ferroelectric lithium niobate in R3c, W interstitial defect (W_i) / DD-RSH-CAM (remark: the guest may have taken a host atom's site) / shortest W–O bond length, q = +6: 1.81 Å / shortest W–O bond length, q = +5: 1.82 Å / shortest W–O bond length, q = +3: 2.09 Å
LiNbO3-type lithium tantalate, W at the Li position (WLi) / DD-RSH-CAM / shortest W–O bond length, q = +2: 2.09 Å / W dopant offset from the lattice site at q = +2: 0.23 Å / shortest W–O bond length, q = +1: 2.11 Å / W dopant offset from the lattice site at q = +1: 0.41 Å / shortest W–O bond length, q = -1: 2.14 Å / W dopant offset from the lattice site at q = -1: 0.49 Å
ordered Hf0.5Zr0.5O2 in P-1, W at the Zr position (WZr), ordered alloy / DD-RSH-CAM / shortest W–O bond length, q = -1: 2.05 Å / W dopant offset from the lattice site at q = -1: 0.10 Å / shortest W–O bond length, q = -2: 2.02 Å / W dopant offset from the lattice site at q = -2: 0.22 Å
tetragonal lead titanate in P4mm, W interstitial defect (W_i) / DD-RSH-CAM (remark: this charge state isn't settled) / shortest W–O bond length, q = 0: 2.05 Å
C-type dysprosium oxide, W interstitial defect (W_i) / HSE06 / shortest W–O bond length, q = 0: 2.27 Å
ferroelectric orthorhombic hafnium oxide, W interstitial defect (W_i) / HSE06 / shortest W–O bond length, q = +6: 1.82 Å / shortest W–O bond length, q = +5: 1.85 Å / shortest W–O bond length, q = +4: 1.92 Å / shortest W–O bond length, q = +3: 2.02 Å / shortest W–O bond length, q = +2: 2.03 Å / shortest W–O bond length, q = +1: 2.07 Å
ZnInGaO4 in R3m, W on Zn's site / r2SCAN / shortest W–O bond length, q = +4: 1.81 Å / W dopant offset from the lattice site at q = +4: 0.02 Å / shortest W–O bond length, q = +3: 1.83 Å / W dopant offset from the lattice site at q = +3: 0.09 Å